First-principles data

The point defect O_i^{×} in Ca4MgSe5 [R-3m] (30-atom cell, from the pure elements) was studied in HSE (remark: doubtful: it includes the strain energy of another functional's geometry), where its formation energy equals -1.02 eV.
Within r2SCAN+SOC, the point defect V_Si^{×} (site 4 of 4) in Zr3NbSi4C8 [Pm] (32-atom cell, from the pure elements) is found to have a formation energy of 3.90 eV.
The point defect Zn_i^{×} in ordered Hg0.4Zn0.6S0.6Se0.4 [R3m] (40-atom cell, from the pure elements) was studied in SevenNet-0 (machine-learned potential), where its formation energy equals 1.15 eV.
Within LDA, a neutral As vacancy (site 5 of 5) in In4Ga2PAs5 [Pmm2] (24-atom cell, from the pure elements) (remark: doubtful: it includes the strain energy of another functional's geometry) is found to have a formation energy of 2.52 eV.
A neutral Au vacancy (site 1 of 2) in AuAsS4 [P-1] (36-atom cell, from the pure elements) was studied in GGA-PBEsol (remark: doubtful: it includes the strain energy of another functional's geometry), where its formation energy equals 1.04 eV.
The point defect V_Pd^{×} (8-fold site) in ordered Hf0.5Ti1.5Pd [P4mm] (24-atom cell, from the pure elements) was studied in GGA-PBEsol, where its formation energy equals 2.54 eV.
Within r²SCAN, the point defect As_Ga^{×} (site 3 of 5) in Ga5AlAs3Sb3 [P3m1] (48-atom cell, from the pure elements) (remark: doubtful) is found to have a formation energy of 1.72 eV.
A neutral Pt-on-Se antisite in PtSeTe [P3m1] (27-atom cell, from the pure elements) was studied in rev-vdW-DF2 (remark: doubtful), where its formation energy equals 0.55 eV.
A neutral Mo vacancy in MoFe4 [I4/m] (25-atom cell, Mo-rich) was studied in PET-OMat-S (machine-learned potential), where its formation energy equals 2.31 eV.
Within r²SCAN, the point defect Rb_Au^{×} in Rb5AuO2Po [P4/mmm] (36-atom cell, from the pure elements) is found to have a formation energy of 1.80 eV.
Within r²SCAN, a neutral C vacancy (site 1 of 3) in Ti3Nb2Al2C3 [R3m] (40-atom cell, from the pure elements) is found to have a formation energy of 2.62 eV.
Within r²SCAN, the point defect Cu_Ru^{×} in RuCu3S4 [I-42m] (32-atom cell, from the pure elements) is found to have a formation energy of 0.53 eV.
Within PET-OMAD-S (machine-learned potential), the point defect Ge_Sn^{×} (site 2 of 5) in Sn5Ge2Si5 [P1] (24-atom cell, from the pure elements) is found to have a formation energy of -0.08 eV.
Within LDA, the point defect C_N^{×} in Ti6CN2O3 [P-1] (36-atom cell, from the pure elements) (remark: doubtful: it includes the strain energy of another functional's geometry) is found to have a formation energy of 2.16 eV.
The point defect H_i^{×} in CaYPd5Ge2 [P4/mmm] (36-atom cell, from the pure elements) was studied in HSE (remark: doubtful: it includes the strain energy of another functional's geometry), where its formation energy equals 0.00 eV.
Within r²SCAN, the point defect V_Sr^{×} in Sr2Ag5Ga3 [P-4m2] (30-atom cell, from the pure elements) is found to have a formation energy of 3.18 eV.